Computed values

rhombohedral HgAlSbS (space group #160); PET-OMat-S (machine-learned potential); shear modulus (Hill average): 21.50 GPa; Young's modulus (Hill average): 55.35 GPa; elastic constant C11: 71.60 GPa; elastic constant C12: 26.64 GPa; elastic constant C13: 26.05 GPa; elastic constant C33: 91.23 GPa
Ti2Au3 (space group Cmcm); EAM (force field); shear modulus (Hill average): 26.83 GPa; Young's modulus (Hill average): 75.41 GPa; Poisson's ratio (Hill average): 0.405; longitudinal speed of sound in a polycrystal: 3.627 km/s; transverse speed of sound in a polycrystal: 1.447 km/s; elastic Debye temperature: 186.9 K
monoclinic Na2ScSbSe4 (space group #10); PET-OMat-S (machine-learned potential); shear modulus (Hill average): 23.51 GPa; Young's modulus (Hill average): 58.64 GPa; Poisson's ratio (Hill average): 0.247; longitudinal speed of sound in a polycrystal: 3.996 km/s; transverse speed of sound in a polycrystal: 2.317 km/s; elastic Debye temperature: 261.6 K
cubic NaBaCdSb (space group #216); r2SCAN meta-GGA; shear modulus (Hill average): 9.58 GPa; Young's modulus (Hill average): 25.61 GPa; elastic constant C11: 44.57 GPa; elastic constant C12: 16.81 GPa; elastic constant C44: 7.45 GPa
hexagonal ordered Li3As0.5P0.5 (space group #187); r2SCAN meta-GGA; shear modulus (Hill average): 33.29 GPa; Young's modulus (Hill average): 77.51 GPa; elastic constant C11: 96.43 GPa; elastic constant C12: 20.77 GPa; elastic constant C13: 3.17 GPa
rhombohedral Hf5C3P2 (space group #166); PET-OMAD-S (machine-learned potential); shear modulus (Hill average): 135.8 GPa; Young's modulus (Hill average): 330.1 GPa; elastic constant C11: 330.3 GPa; elastic constant C12: 105.1 GPa; elastic constant C13: 120.2 GPa; elastic constant C33: 395.9 GPa
hexagonal ZnPd3 (space group #194), constrained to the MnPd3 lattice; PET-OMat-S (machine-learned potential); shear modulus (Hill average): 30.54 GPa; Young's modulus (Hill average): 85.69 GPa; elastic constant C11: 182.8 GPa; elastic constant C12: 135.9 GPa; elastic constant C13: 114.3 GPa; elastic constant C33: 231.2 GPa
tetragonal Na2MgGeS4 (space group #121); PET-MAD-S 1.6 (machine-learned potential); shear modulus (Hill average): 14.97 GPa; Young's modulus (Hill average): 39.13 GPa; elastic constant C11: 48.57 GPa; elastic constant C12: 25.32 GPa; elastic constant C13: 13.51 GPa; elastic constant C33: 113.5 GPa
trigonal TiTa3Co8 (space group #156); PET-OMat-S (machine-learned potential); shear modulus (Hill average): 93.74 GPa; Young's modulus (Hill average): 243.7 GPa; elastic constant C11: 361.3 GPa; elastic constant C12: 134.5 GPa; elastic constant C13: 122.1 GPa; elastic constant C33: 344.8 GPa
trigonal BaHfPd2Sb2 (space group #164); MACE-MPA-0 (machine-learned potential); shear modulus (Hill average): 27.43 GPa; Young's modulus (Hill average): 71.55 GPa; elastic constant C11: 126.3 GPa; elastic constant C12: 48.62 GPa; elastic constant C13: 35.60 GPa; elastic constant C33: 76.96 GPa
rhombohedral Ca4HgPb2 (space group #166); N12; shear modulus (Hill average): 19.47 GPa; Young's modulus (Hill average): 48.23 GPa; elastic constant C11: 59.86 GPa; elastic constant C12: 17.81 GPa; elastic constant C13: 15.51 GPa; elastic constant C33: 59.43 GPa
monoclinic Ru4Co4Si3Ge (space group #6); PET-OMat-S (machine-learned potential); shear modulus (Hill average): 85.03 GPa; Young's modulus (Hill average): 225.6 GPa; Poisson's ratio (Hill average): 0.326; longitudinal speed of sound in a polycrystal: 6.056 km/s; transverse speed of sound in a polycrystal: 3.075 km/s; elastic Debye temperature: 444.9 K
orthorhombic Hf2MnNi2 (space group #71); MACE-MPA-0 (machine-learned potential); shear modulus (Hill average): 42.89 GPa; Young's modulus (Hill average): 116.4 GPa; Poisson's ratio (Hill average): 0.357; longitudinal speed of sound in a polycrystal: 4.140 km/s; transverse speed of sound in a polycrystal: 1.954 km/s; elastic Debye temperature: 261.7 K
orthorhombic ScLiHfSe4 (space group #74); MACE-MPA-0+D3(BJ) (machine-learned potential); shear modulus (Hill average): 17.29 GPa; Young's modulus (Hill average): 46.35 GPa; Poisson's ratio (Hill average): 0.341; longitudinal speed of sound in a polycrystal: 3.619 km/s; transverse speed of sound in a polycrystal: 1.779 km/s; elastic Debye temperature: 207.0 K
orthorhombic VCrPt14 (space group #44); SevenNet-0 (machine-learned potential); shear modulus (Hill average): 46.59 GPa; Young's modulus (Hill average): 131.6 GPa; Poisson's ratio (Hill average): 0.412; longitudinal speed of sound in a polycrystal: 4.031 km/s; transverse speed of sound in a polycrystal: 1.558 km/s; elastic Debye temperature: 211.8 K
tetragonal PbCd2SeTe2 (space group #139); MACE-MPA-0 (machine-learned potential); shear modulus (Hill average): 18.94 GPa; Young's modulus (Hill average): 49.53 GPa; elastic constant C11: 68.93 GPa; elastic constant C12: 34.55 GPa; elastic constant C13: 26.84 GPa; elastic constant C33: 71.43 GPa
orthorhombic Li7Cu (space group #47); PET-OMat-S (machine-learned potential) (remark: doubtful: it relaxed to a cell whose proportions differ from the given one's by over 8%); shear modulus (Hill average): 5.66 GPa; Young's modulus (Hill average): 15.28 GPa; Poisson's ratio (Hill average): 0.350; longitudinal speed of sound in a polycrystal: 4.297 km/s; transverse speed of sound in a polycrystal: 2.066 km/s; elastic Debye temperature: 266.1 K
tetragonal Ag8Al (space group #139); GGA-PBEsol; shear modulus (Hill average): 34.05 GPa; Young's modulus (Hill average): 93.30 GPa; elastic constant C11: 180.3 GPa; elastic constant C12: 73.03 GPa; elastic constant C13: 106.6 GPa; elastic constant C33: 144.9 GPa
cubic Ba2PtNiO6 (space group #225); PET-OMat-S (machine-learned potential); shear modulus (Hill average): 57.67 GPa; Young's modulus (Hill average): 149.0 GPa; Poisson's ratio (Hill average): 0.292; longitudinal speed of sound in a polycrystal: 5.083 km/s; transverse speed of sound in a polycrystal: 2.756 km/s; elastic Debye temperature: 383.0 K
orthorhombic ordered Sc0.2Al0.8N (space group #44); PET-OMAD-S (machine-learned potential); shear modulus (Hill average): 86.62 GPa; Young's modulus (Hill average): 224.3 GPa; Poisson's ratio (Hill average): 0.294; longitudinal speed of sound in a polycrystal: 9.472 km/s; transverse speed of sound in a polycrystal: 5.112 km/s; elastic Debye temperature: 760.0 K
tetragonal Ba2Al2O5 (space group #123); GGA-PBEsol; shear modulus (Hill average): 77.36 GPa; Young's modulus (Hill average): 195.6 GPa; elastic constant C11: 207.3 GPa; elastic constant C12: 150.4 GPa; elastic constant C13: 70.14 GPa
monoclinic KZC (space group #12); GGA-PBEsol; shear modulus (Hill average): 9.56 GPa; Young's modulus (Hill average): 24.40 GPa; Poisson's ratio (Hill average): 0.276; longitudinal speed of sound in a polycrystal: 3.363 km/s; transverse speed of sound in a polycrystal: 1.871 km/s
trigonal discandium carbide (space group #164); PET-OMat-S (machine-learned potential); shear modulus (Hill average): 24.04 GPa; Young's modulus (Hill average): 64.77 GPa; elastic constant C11: 172.7 GPa; elastic constant C12: 56.68 GPa; elastic constant C13: 13.98 GPa; elastic constant C33: 136.2 GPa
orthorhombic NiCoSn8 (space group #21); PET-OMat-S (machine-learned potential); shear modulus (Hill average): 29.05 GPa; Young's modulus (Hill average): 73.73 GPa; Poisson's ratio (Hill average): 0.269; longitudinal speed of sound in a polycrystal: 3.462 km/s; transverse speed of sound in a polycrystal: 1.947 km/s; elastic Debye temperature: 226.4 K
Au3Ni4In2 (space group C2/m); SevenNet-l3i5 (machine-learned potential); shear modulus (Hill average): 30.98 GPa; Young's modulus (Hill average): 86.96 GPa; Poisson's ratio (Hill average): 0.404; longitudinal speed of sound in a polycrystal: 3.898 km/s; transverse speed of sound in a polycrystal: 1.567 km/s; elastic Debye temperature: 212.2 K
rhombohedral Rb3K2LiSb2 (space group #166); PET-OMAD-S (machine-learned potential); shear modulus (Hill average): 7.21 GPa; Young's modulus (Hill average): 18.31 GPa; elastic constant C11: 28.16 GPa; elastic constant C12: 10.13 GPa; elastic constant C13: 2.57 GPa; elastic constant C33: 32.32 GPa
orthorhombic SiGe3C (space group #44); MACE-MPA-0 (machine-learned potential); shear modulus (Hill average): 36.32 GPa; Young's modulus (Hill average): 96.49 GPa; Poisson's ratio (Hill average): 0.328; Vickers hardness (empirical estimate): 5.485 GPa; longitudinal speed of sound in a polycrystal: 5.384 km/s; transverse speed of sound in a polycrystal: 2.722 km/s
orthorhombic BeSiAs2 (space group #38); GGA-PBEsol; shear modulus (Hill average): 51.14 GPa; Young's modulus (Hill average): 126.1 GPa; Poisson's ratio (Hill average): 0.233; longitudinal speed of sound in a polycrystal: 5.970 km/s; transverse speed of sound in a polycrystal: 3.524 km/s; elastic Debye temperature: 436.8 K
orthorhombic Fe3Co4Ni5 (space group #25); EAM (force field); shear modulus (Hill average): 61.42 GPa; Young's modulus (Hill average): 163.4 GPa; Poisson's ratio (Hill average): 0.330; longitudinal speed of sound in a polycrystal: 5.294 km/s; transverse speed of sound in a polycrystal: 2.667 km/s; elastic Debye temperature: 398.4 K
orthorhombic Mo2NiCuAl6 (space group #38); PET-OMat-S (machine-learned potential); shear modulus (Hill average): 47.24 GPa; Young's modulus (Hill average): 126.4 GPa; Poisson's ratio (Hill average): 0.338; longitudinal speed of sound in a polycrystal: 5.913 km/s; transverse speed of sound in a polycrystal: 2.927 km/s; elastic Debye temperature: 402.7 K
rhombohedral MgSmPd4In2 (space group #166); MACE-MPA-0 (machine-learned potential); shear modulus (Hill average): 21.35 GPa; Young's modulus (Hill average): 59.44 GPa; elastic constant C11: 147.9 GPa; elastic constant C12: 72.83 GPa; elastic constant C13: 73.47 GPa; elastic constant C33: 104.7 GPa
cubic Rb2LiGaF6 (space group #225); GGA-PBEsol; shear modulus (Hill average): 19.59 GPa; Young's modulus (Hill average): 51.70 GPa; elastic constant C11: 57.08 GPa; elastic constant C12: 43.04 GPa; elastic constant C44: 37.76 GPa